When O2Ti in P3_221, trigonal (under biaxial strain of -2.4% in the (11-20) plane) is calculated with PBEsol, the static dielectric constant is 8.2. As measured, unstrained O2Ti (rutile, P42/mnm) has a static permittivity of 100 (ceramic).
When YNbO4 in I41/a (on the lattice of YVO4) is calculated with PBEsol, the static dielectric constant is 25.0.